Calculated properties

Task: estimate the r²SCAN result for TiNbNi₂Zn₂ (space group P3̄m1) (-1.5% equibiaxial strain in (0001)).
Answer: V/N 13.1 A^3/atom

Q: What does HSE give for TlAgMnSnI₆ (space group R3)?
A: The V/N is 38.7 A^3/atom.

Q: What does r2SCAN+D3(BJ) give for VPt₃Se₆Te₂ (space group P3m1) (uniaxially strained by -2% along [112̄0])?
A: The V/N is 21.7 A^3/atom.

Q: What does GGA-PBEsol give for Cu₄Ag₂PdIn₃Sn₂ (space group Pm) (uniaxially strained by +3% along [001])?
A: The V/N is 19.2 A^3/atom.

Task: estimate the SevenNet-0 (machine-learned potential) result for NbW₇ (space group P4/mmm) (uniaxially strained by +3.6% along [110]).
Answer: V/N 16.5 A^3/atom

Q: What does r²SCAN give for B2 IrAl (space group Pm-3m) (+1% uniaxial strain along [110])?
A: The V/N is 13.5 A^3/atom.

Task: estimate the GGA-PBEsol result for PbCd₄Te₅ (space group Imm2).
Answer: V/N 36.5 A^3/atom

Task: estimate the GGA-PBEsol result for Mg₂SnCdSe₄ (space group C2/m) (+0.75% equibiaxial strain in (010)).
Answer: V/N 22.6 A^3/atom